DFT results

Q: What does r2SCAN+rVV10 give for UOICl (space group R3m)?
A: The vacuum level difference between the two sides of the monolayer is 0.09 eV, the net magnetic moment of the monolayer is 2 μB per formula unit, the monolayer thickness excluding van der Waals radii is 4.19 angstrom, the strain ε of the layer when freed from the bulk is 0.0 %, the centre-to-centre layer separation in the crystal is 7.39 angstrom and the shortest distance between atoms in adjacent layers is 3.87 angstrom.

Task: estimate the r2SCAN+rVV10 result for BiSb₂ (space group Cm).
Answer: vacuum level difference between the two sides of the monolayer 0.43 eV, monolayer thickness excluding van der Waals radii 1.69 angstrom, centre-to-centre layer separation in the crystal 3.87 angstrom and shortest distance between atoms in adjacent layers 3.41 angstrom